Formula & System & Functional & Remark & Result \\
\hline
reaction Rh(EtCp)(chd)* → Rh(cyclo[CH2CHCHCHCHCH])(EtCp)* + H* on Rh(211) precovered with 7.9 O per nm² & 1.78 nm² cell, chd: 1,3-cyclohexadiene & RPBE//rev-vdW-DF2 & the layer rearranges into a higher form than its reference, and a lower one may exist & E$_{TS}$ − E(gas-phase reactant) 3.05 eV; change in transition-state energy from the clean surface, with both energies relative to the gas 2.87 eV \\
*CH$_3$CH$_2$OH → *CH$_3$CH$_2$O + *H on CH$_2$CHCH$_2$*-precovered Ru(0001), 2.9 CH$_2$CHCH$_2$* nm⁻² & 1.02 nm² cell & optB88-vdW//rev-vdW-DF2 & the same calculation in rev-vdW-DF2 missed its lab check on clean surfaces' barriers; any barrier to entering the layer is left out & E$_{TS}$ − E(gas-phase reactant) -0.26 eV \\
surface reaction CH$_3$CH$_2$OH(ads) → CH$_2$CH$_2$OH(ads) + H(ads) on Cp-covered Mo(110) (2.3 Cp nm⁻²) & 1.75 nm² cell & optB88-vdW//rev-vdW-DF2 & the same calculation in rev-vdW-DF2 missed its lab check on clean surfaces' barriers; any barrier to entering the layer is left out & E$_{TS}$ − E(gas-phase reactant) 0.02 eV \\
reaction Ir(MeCp)(chd)* → Ir(chd)* + (MeCp)* on Ir(111) precovered with 5.6 CO per nm² & 1.61 nm² cell, chd: 1,3-cyclohexadiene & r²SCAN+rVV10//rev-vdW-DF2 & the same calculation in rev-vdW-DF2 missed its lab check on clean surfaces' barriers; any barrier to entering the layer is left out; DFT didn't follow the whole path & E$_{TS}$ − E(gas-phase reactant) -0.43 eV \\